| compound | space group | theory | remark | total energy with respect to the Pmmm structure [meV/atom] |
|---|---|---|---|---|
| CsSnI2Br perovskite | P4/mmm | PBEsol | doubtful | -23.66 |